formula  system  functional  remark  result
non-crystalline In-Ga oxide of metal composition In:Ga = 1:5  O atom (bonded to 2 In and 1 Ga; 2.59 Å from the defect) at an O vacancy (charge +2; the missing O was bonded to 1 In and 2 Ga; nearest metals Ga at 2.1 Å, Ga at 2.3 Å, In at 2.4 Å, Ga at 3.1 Å and Ga at 3.2 Å)  LAK on r²SCAN geometries  such values missed their lab check; a learned potential made the glass; includes a lasting rearrangement of the glass  electric quadrupole coupling constant C_Q of the O-17 nucleus 4.34 MHz
non-crystalline In–Ga–Zn oxide with [In]:[Ga]:[Zn] = 1:4:1  O atom (bonded to 1 In, 2 Ga and 1 Zn; 3.08 Å from the defect) at an O vacancy (charge 0; the missing O was bonded to 1 In and 3 Ga; nearest metals Ga at 1.5 Å, Ga at 2.0 Å, Ga at 2.4 Å, In at 2.5 Å and Ga at 3.2 Å)  HSE06 on r²SCAN geometries  such values missed their lab check; a learned potential made the glass  electric quadrupole coupling constant C_Q of the O-17 nucleus 2.82 MHz
non-crystalline In-Ga oxide of metal composition In:Ga = 1:1  O atom (of a hydroxyl; neighbours Ga at 1.94 Å (which has 4 O), In at 2.28 Å (6 O), In at 2.40 Å (4 O); H at 1.004 Å; 1.0 Å from the defect) at interstitial H (charge -1; as a hydroxyl; nearest metals Ga at 2.3 Å, Ga at 2.6 Å, In at 2.6 Å, Ga at 2.6 Å and In at 2.7 Å)  DFT-r2SCAN  such values missed their lab check; a learned potential made the glass; metals trap two of the electrons, and in HSE06 such forms are almost never as stable as charge +1; includes a lasting rearrangement of the glass; the sign means little, as η is near 1  electric quadrupole coupling constant C_Q of the O-17 nucleus -3.96 MHz; η_Q 0.89
non-crystalline Ga-Zn oxide of metal composition Ga:Zn = 5:1  O atom (bonded to 3 Ga; 2.38 Å from the defect) at interstitial H (charge -1; as H on metal; nearest metals Ga at 1.7 Å, Ga at 1.9 Å, Ga at 2.7 Å, Ga at 3.3 Å and Ga at 3.4 Å)  HSE06 on r²SCAN geometries  such values missed their lab check; a learned potential made the glass; usually not the lowest form at this charge  electric quadrupole coupling constant C_Q of the O-17 nucleus 5.73 MHz
low-density non-crystalline InGaZnO4 (mass density 5.24 g/cm³)  O atom (bonded to 1 In, 1 Ga and 1 Zn; 3.82 Å from the defect) at an O vacancy (charge +2; the missing O was bonded to 1 In and 2 Ga; nearest metals Ga at 2.0 Å, In at 2.6 Å, Zn at 2.8 Å, Ga at 2.8 Å and Ga at 3.2 Å)  LAK on r²SCAN geometries  such values missed their lab check; a learned potential made the glass; includes a lasting rearrangement of the glass  electric quadrupole coupling constant C_Q of the O-17 nucleus 4.64 MHz
non-crystalline Ga-Zn oxide of metal composition Ga:Zn = 1:1  O atom (bonded to 2 Ga and 1 Zn; 2.67 Å from the defect) (the higher in coupling of 2 such) at an O vacancy (charge 0; the missing O was bonded to 3 Ga; nearest metals Ga at 1.6 Å, Ga at 1.7 Å, Ga at 2.4 Å, Zn at 3.0 Å and Zn at 3.4 Å)  LAK on r²SCAN geometries  such values missed their lab check; a learned potential made the glass  electric quadrupole coupling constant C_Q of the O-17 nucleus 6.42 MHz
amorphous Ga2O3  O atom (bonded to 3 Ga; 2.06 Å from the defect) at an O vacancy (charge +2; the missing O was bonded to 3 Ga; nearest metals Ga at 1.6 Å, Ga at 2.5 Å, Ga at 2.7 Å, Ga at 3.2 Å and Ga at 3.3 Å)  LAK on r²SCAN geometries  such values missed their lab check; a learned potential made the glass  electric quadrupole coupling constant C_Q of the O-17 nucleus 5.52 MHz
non-crystalline In–Ga–Zn oxide with [In]:[Ga]:[Zn] = 3:2:1  O atom (bonded to 1 In and 2 Ga; 3.09 Å from the defect) at an O vacancy holding one H (charge -1; as H on metal; the missing O was bonded to 1 In, 1 Ga and 1 Zn; nearest metals In at 1.7 Å, Ga at 1.8 Å, Ga at 2.7 Å, Ga at 3.1 Å and In at 3.7 Å)  LAK on r²SCAN geometries  such values missed their lab check; a learned potential made the glass; metals trap two of the electrons, and in HSE06 such forms are almost never as stable as charge +1; includes a lasting rearrangement of the glass  electric quadrupole coupling constant C_Q of the O-17 nucleus 4.80 MHz
non-crystalline In–Ga–Zn oxide with [In]:[Ga]:[Zn] = 1:1:4  O atom (bonded to 1 Ga and 2 Zn at 1.83 to 1.98 Å), defect-free, quenched sample 6  r²SCAN with semicore states  such values missed their lab check; a learned potential made the glass  electric quadrupole coupling constant C_Q of the O-17 nucleus 4.74 MHz
non-crystalline In–Ga–Zn oxide with [In]:[Ga]:[Zn] = 2:3:1  O atom (bonded to 2 In and 1 Ga; to 2 In and 2 Ga without the defect; 3.92 Å from the defect) at interstitial H (charge -1; as a hydroxyl; nearest metals Ga at 2.4 Å, Ga at 2.5 Å, In at 2.6 Å, Ga at 2.7 Å and In at 2.9 Å)  HSE06 on r²SCAN geometries  such values missed their lab check; a learned potential made the glass; it may ionize in a larger cell; metals trap two of the electrons, and in HSE06 such forms are almost never as stable as charge +1  electric quadrupole coupling constant C_Q of the O-17 nucleus 3.74 MHz
amorphous Ga-Zn oxide (Ga:Zn = 1:5)  O atom (bonded to 2 Ga and 1 Zn at 1.83 to 2.02 Å), defect-free, quenched sample 4  r²SCAN with semicore states  such values missed their lab check; a learned potential made the glass; the sign means little, as η is near 1  electric quadrupole coupling constant C_Q of the O-17 nucleus -4.68 MHz
non-crystalline In–Ga–Zn oxide with [In]:[Ga]:[Zn] = 1:2:1  O atom (bonded to 1 In and 3 Zn; 3.64 Å from the defect) at interstitial H (charge -1; as H on metal; nearest metals Zn at 1.7 Å, Ga at 1.9 Å, Zn at 2.4 Å, Ga at 2.5 Å and In at 3.4 Å)  DFT-r2SCAN  such values missed their lab check; a learned potential made the glass; usually not the lowest form at this charge  electric quadrupole coupling constant C_Q of the O-17 nucleus -2.44 MHz; η_Q 0.47